Computed values

crystal  symmetry  functional  remark  result
Ti4Cr2In5  P2/m  DFT (r2SCAN)  -  EFG tensor eigenvalue Vzz for Cr -2.93 ×10²¹ V/m²; EFG asymmetry parameter η at the Cr site 0.42; absolute value of the nuclear quadrupole coupling constant of chromium 10.6 MHz; maximum chromium nuclear quadrupole resonance (NQR) frequency 5.46 MHz
Mn4Co3Ni  I4/mmm  DFT (r2SCAN)  -  3d orbital population per Mn atom (occupied states) 5.7; occupied Mn 3d band centre relative to EF -2.14 eV; 3d orbital population per Co atom (occupied states) 7.9; occupied Co 3d band centre relative to EF -1.77 eV; 3d orbital population per Ni atom (occupied states) 8.7; occupied Ni 3d band centre relative to EF -2.41 eV
C15H13ClN4O  P-1  r2SCAN+rVV10  -  atomic volume 9.9 Å3/atom
zinc-blende CdTe  F-43m  r2SCAN+rVV10  -  ⟨V_Bader⟩(Cd) 24.6 Å3; ⟨V_Bader⟩(Te) 44.7 Å3
Pd13Tl9  P-3m1  DFT (r2SCAN)  -  Pd 4d partial density of states at the Fermi level per eV per Pd atom 0.19; Tl 6s partial density of states at the Fermi level per eV per Tl atom 0.065; Tl 6p partial density of states at the Fermi level per eV per Tl atom 0.33
CsMgVBr6  C2  r2SCAN+U+rVV10  -  heat of formation -1.48 eV per atom
Ag3TiSe4  P-43m  r2SCAN+rVV10  -  Im ε_inter at ħω = 3 eV 7.9; Im ε_inter at ħω = 5 eV 3.0
C9H9Br3N2O3  P-1  r2SCAN+rVV10  -  electron density-of-states effective mass 7.0 m_0; effective density of states for electrons at T = 300 K 4.6e+20 per cm³; energy difference between the first and second conduction bands 0.11 eV; effective mass (holes) 4.8 m_0; density of states effective mass of holes 6.6 m_0; effective density of states for holes at T = 300 K 4.3e+20 per cm³
Ba3InHf2O9  P-3m1  DFT (r2SCAN)  -  5p orbital population per Ba atom (occupied states) 5.9; occupied Ba 5p band centre relative to EF -10.49 eV; 5s orbital population per In atom (occupied states) 0.5; occupied In 5s band centre relative to EF -4.88 eV; 5p orbital population per In atom (occupied states) 0.7; occupied In 5p band centre relative to EF -2.95 eV
Y6AgTe3Se2  C2/m  r2SCAN+rVV10  -  (ρλ)_max (worst transport axis) 36.5 ×10⁻¹⁶ Ω m²
RbNaZrS3  C2/c  r2SCAN+rVV10  -  4p orbital population per Rb atom (occupied states) 6.0; centre of gravity of the occupied Rb 4p states with respect to the top of the valence band -9.97 eV; 4d orbital population per Zr atom (occupied states) 2.6; 3p orbital population per S atom (occupied states) 4.9; centre of gravity of the occupied S 3p states with respect to the top of the valence band -1.62 eV
GaBi  C2/m  r2SCAN+rVV10  -  heat of formation 0.12 eV per atom
HfPt9Al2  P4/mmm  DFT (r2SCAN)  -  ⟨q_Bader⟩(Hf) 1.99 e; ⟨q_Bader⟩(Pt) -0.69 e; ⟨q_Bader⟩(Al) 2.13 e
AlTiTaO6  P-31c  DFT (r2SCAN)  -  3p orbital population per Al atom (occupied states) 0.6; centre of gravity of the occupied Al 3p states with respect to the top of the valence band -4.29 eV; 3d orbital population per Ti atom (occupied states) 1.9; centre of gravity of the occupied Ti 3d states with respect to the top of the valence band -3.53 eV; 5d orbital population per Ta atom (occupied states) 2.2; centre of gravity of the occupied Ta 5d states with respect to the top of the valence band -4.02 eV
Ti3S  I-4  DFT (r2SCAN)  -  Ti–S nearest-neighbor distance 2.46 Å
Tb3Ir2Ge3  Cmcm  DFT (r2SCAN)  -  ⟨q_Bader⟩(Tb) 1.58 e; ⟨q_Bader⟩(Ir) -1.51 e; ⟨q_Bader⟩(Ge) -0.58 e
CsMg2Zn2P3  Pmmm  DFT (r2SCAN)  -  E_above_hull 0.0 meV/atom; cohesive energy 2.79 eV per atom; theoretical density 3.62 g cm⁻³
TiRhGa  P63/mmc  DFT (r2SCAN)  With all its spins parallel, the crystal lies 12 meV per spin above this order in r2SCAN, which is far more than in the model. So its spins don't follow the model, and none of these values can be relied on  Weiss constant θ 57 K
Na2CaCeSe4  P2/m  r2SCAN+rVV10  -  Ce–Se nearest-neighbor distance 2.82 Å; Ca–Se nearest-neighbor distance 2.93 Å; Na–Se nearest-neighbor distance 2.96 Å
K3LiZn2F9  P-3m1  DFT (r2SCAN)  -  hyperbolic bandwidth 0.00 eV; mean imaginary part of the interband dielectric function from 800 to 2500 nm 3.9
Mg6AgAl2  P-62m  DFT (r2SCAN)  -  heat of formation -0.05 eV per atom
Nb4MnRh5  P4/mmm  DFT (r2SCAN)  -  Mn–Rh nearest-neighbor distance 2.65 Å; Nb–Rh nearest-neighbor distance 2.77 Å
TcSO6F  P21/c  r2SCAN+rVV10  -  stiffness coefficient c11 25.6 GPa; stiffness coefficient c12 6.1 GPa; stiffness coefficient c13 6.8 GPa; stiffness coefficient c22 27.8 GPa; stiffness coefficient c23 12.0 GPa; stiffness coefficient c33 43.4 GPa
Pr4Mg5Ge6  Cmc21  DFT (r2SCAN)  -  ⟨q_Bader⟩(Pr) 1.47 e; ⟨q_Bader⟩(Mg) 1.51 e; ⟨q_Bader⟩(Ge) -2.24 e